Simulation summary

At the PBEsol level, FeAl (space group Pm-3m) (tensile axis ∥ [111], all other σij = 0) (remark: not checked against measurements; in r2SCAN an instability sets in before the peak) shows an engineering strain corresponding to the ideal tensile strength of 25 %. According to ωB97X-D3(BJ), gaseous GeCl2(OCH3)2 has a μ_tot of 0.48 D. According to HSE06-D3(BJ)//r2SCAN+rVV10, the etch reaction CuCl(s) + 2 SMe2(g) → CuCl(SMe2)2(g) of bulk solid CuCl (space group F-43m) (remark: only r2SCAN+rVV10 has a lab check's verdict) has an overall reaction energy per removed atom of 0.19 eV. At the harmonic transition-state theory on RPBE//rev-vdW-DF2 level, the reaction CH3CH(CH3)OH* → CH3C(CH3)OH* + H* on Mo(110) precovered with 8.0 Cl per nm² (1.12 nm² cell) (remark: the layer rearranges into a higher form than its reference, and a lower one may exist; the barrier may be too low, as DFT didn't follow the whole path; may be too fast, as any rise to the separated fragments isn't counted; the reactant is unbound in this method, so this means little) shows a decadic logarithm of the forward rate coefficient in s⁻¹ at 200 °C of -1.7, a decadic logarithm of the forward rate coefficient in s⁻¹ at 300 °C of 1.0 and a decadic logarithm of the forward rate coefficient in s⁻¹ at 400 °C of 2.9. At the HISS level, a pair made of a vacant nitrogen site and titanium replacing silicon in β-Si3N4 (3-fold Si-coordinated N site, mean distance 1.74 Å, total magnetic moment 1 μB for q = -2 and 2 μB for q = -3) (remark: the spin is unsure; such values missed their lab check) shows a vertical optical transition energy for electron ionization at q = -3 of 1.16 eV and a vertical transition energy for radiative hole capture, initial charge state -3 of 5.46 eV. According to ωB97X-D3(BJ), an intermediate of the gas-phase ligand exchange Ti(N(CH3)2)3Cp + AlH3 → TiH(N(CH3)2)3 + AlH2Cp (S = 0, new bonds formed and old bonds not yet broken) has a d(Ti–C) for the bond broken by the reaction of 2.82 angstrom, a Mayer bond order of the Ti–C bond broken in the reaction of 0.41, a d(Al–H) for the bond broken by the reaction of 1.66 angstrom, a Mayer bond order of the Al–H bond broken in the reaction of 0.52, a d(Ti–H) for the bond formed by the reaction of 1.86 angstrom and a Ti-H Mayer bond order (bond formed by the reaction) of 0.45. According to r²SCAN, an extra Ga atom in amorphous Ru37Ta37N26 (relaxed from the largest voids, mean over sites) (remark: a learned potential made the glass) has a Bader charge of Ga at the transition state of the easiest hop of -0.02 e, a Bader atomic volume of Ga at the saddle point of the lowest-barrier jump of 14.4 Å³, a Ga magnetic moment at the saddle point of the easiest hop of 0 μB and a dNN(Ga) at the saddle point of the lowest-barrier hop of 2.25 angstrom. At the r²SCAN level, interstitial indium near the interface between amorphous Al2O3 and the underlying amorphous InGa3Zn2O8 (4.9 Å into the amorphous Al2O3 from interface 2, bonded to 5 O at charge +3, bonded to 2 O at charge +1, Fermi level at the VBM of amorphous InGa3Zn2O8, against tetragonal In) (remark: one site in one model; includes a wider rearrangement of the stack; the defect moves or rebonds away from this site; not checked against measurements) shows a formation energy for a defect charge of +3 of -4.86 eV, a formation energy for a defect charge of +2 of -2.58 eV and a formation energy for a defect charge of +1 of -0.49 eV. At the LDA level, P21/c monoclinic ZrO2 with cation-site Y (6.25%) and anion-site H (3.12%) (zero external stress, random alloy modelled by one Zr30Y2O62H2 SQS) (remark: not checked against measurements) shows an average ion-clamped dielectric constant ε∞ of 5.23. According to r²SCAN, an In atom (bonded to 6 O; to 7 O without the defect; 2.26 Å from the defect) at an O vacancy holding one H (charge +1; as H on metal; the missing O was bonded to 2 In and 2 Ga; nearest metals Ga at 1.6 Å, In at 2.2 Å, In at 2.3 Å, Ga at 2.6 Å and Ga at 3.6 Å) in indium gallium oxide (amorphous, 1 In per 1 Ga) (remark: not checked against measurements; a learned potential made the glass; without the cell's charged background, about 0.2 eV higher per unit of positive charge; with the core hole its sign may differ) has an initial-state In 1s core-level binding energy shift relative to the In average in the defect-free film of 0.09 eV and an initial-state indium 1s core-electron binding energy minus that of the same atom without the defect of 0.30 eV. At the optB86b-vdW level, ML ZrS2 atop polar ML CuInP2Se6 (√3×√3 overlayer rotated by 30° on a 1×1 polar layer strained to match it, the polar layer's out-of-plane polarization pointing away from ZrS2, which sits on the face lacking Cu) (remark: not checked against measurements) shows an out-of-plane electrostatic potential difference Δφ, vacuum above minus below of -0.469 V. According to B3LYP-D4/C-PCM, the first transition state along the H3PO4-mediated Si–N hydrolysis pathway of an aqueous Si(OH)3-N(CH3)SiH3 cluster representing SiCN (3 further explicit waters, etchant at 1 mol/L, associative path; at this point: Si-O forms) has a silicon–nitrogen separation along the bond to the leaving group of 1.879 angstrom, an imaginary frequency magnitude of 138 cm-1, an internuclear distance of the nascent Si–O bond of 2.317 angstrom and an entering group–reaction centre–leaving group angle of 176 °. According to r2SCAN+rVV10 on rev-vdW-DF2 geometries, an ordered monolayer of the thiol C11H25NS (R-SH → RS* + ½ H2, R = 11-aminoundecyl) on bare Ir(111) surface (packing density 4.49 molecules/nm², 2 per supercell) (remark: not checked against measurements; a thicker slab probably binds a little more strongly) has a reaction energy per molecule relative to the uncoated surface and gas-phase molecules (negative = favorable) of -2.89 eV. According to r²SCAN, a recoil event initiated on the indium sublattice of InGaAs2 (CuAu-type ordered zincblende, As_4 first-neighbour shell, 144 atoms, T = 0 K, direction about 3° from [-1-1-1] and 67° to the closest bond, passing 2.1 Å from the As atom 4.3 Å ahead, one MD run with a 9.09 eV recoil) (remark: not checked against measurements; may be off, as a trajectory didn't conserve energy well) has a maximum potential energy along the trajectory relative to the perfect crystal of 7.35 eV. At the r²SCAN level, an O atom (neighbours Zn at 1.99 Å (which has 4 O), Zn at 2.02 Å (4 O), Zn at 2.05 Å (4 O), Zn at 2.20 Å (4 O)) in indium zinc oxide (amorphous, 1 In per 5 Zn) (pristine, quenched model 5) (remark: not checked against measurements; a learned potential made the glass) shows an initial-state O 1s core-level binding energy shift relative to the O average in the defect-free film of -0.04 eV. At the r²SCAN level, a Ga atom (bonded to 4 O; 3.78 Å from the defect) at an O vacancy with one H 2.2 Å away (charge -1; as H on metal; the missing O was bonded to 2 Ga and 2 Zn; the metals nearest to the vacant site are Ga at 1.4 Å, Ga at 1.6 Å, Zn at 2.1 Å, Zn at 2.6 Å and Zn at 2.7 Å) in gallium zinc oxide (amorphous, 1 Ga per 1 Zn) (remark: such values missed their lab check; a learned potential made the glass; metals trap two of the electrons) shows a ⁷¹Ga quadrupolar coupling constant C_Q of 13.6 MHz and an asymmetry ηQ of the quadrupole coupling tensor of 0.64.